First-principles data

SevenNet-l3i5+D3(BJ) (machine-learned potential) run on orthorhombic nitrogen (space group Cmcm) finished: volume = 20.1 Å³/atom
r2SCAN meta-GGA run on RuCuAl4 (space group P4/mmm), +0.75% biaxial strain in the (001) plane finished: volume = 16.4 Å³/atom
rVV10 run on monoclinic C2H6Zn (space group P21/c) finished: volume = 9.7 Å³/atom
HSE06 hybrid DFT run on LiYbS2 (space group R-3m) finished: volume = 19.4 Å³/atom
DFT (PBEsol) run on tetragonal ordered SnS0.5Se0.5 (space group P4/mmm) finished: volume = 24.9 Å³/atom
r2SCAN meta-GGA run on tetragonal Ta4Pt5Pd (space group P4/mmm), ε_[100] = +1.5%, uniaxial finished: volume = 16.1 Å³/atom
r2SCAN meta-GGA run on trigonal Pt2Ni3Pb4 (space group P3m1), under an applied pressure of 6 GPa finished: volume = 18.1 Å³/atom
r2SCAN meta-GGA run on cubic Cs2LiAlH6 (space group Fm-3m) finished: volume = 15.1 Å³/atom
DFT (PBEsol) run on BaSrCl4 (space group P4/mmm), +0.8% biaxial strain in the (110) plane finished: volume = 29.9 Å³/atom
rev-vdW-DF2 run on TaReTe4 (space group Pmmn) finished: volume = 25.8 Å³/atom
PET-OMAD-S+D3(BJ) (machine-learned potential) run on monoclinic Cd2Zn4S2TeSe3 (space group Cm), ε_[001] = +2%, uniaxial finished: volume = 23.4 Å³/atom
N12 run on Cd3SnSe3Te (space group Amm2) finished: volume = 24.7 Å³/atom
HSE06 hybrid DFT run on monoclinic Y2SnTe4 (space group Cm), under an applied pressure of 1 GPa finished: volume = 34.0 Å³/atom
r2SCAN meta-GGA run on orthorhombic YGe3 (space group Cmcm), under an applied pressure of 2 GPa finished: volume = 20.2 Å³/atom
DFT (PBEsol) run on Y2Ga2Si2N (space group I4/mmm) finished: volume = 17.9 Å³/atom
MACE-MPA-0 (machine-learned potential) run on orthorhombic TaNbRu2Cu4 (space group Pmm2) finished: volume = 13.9 Å³/atom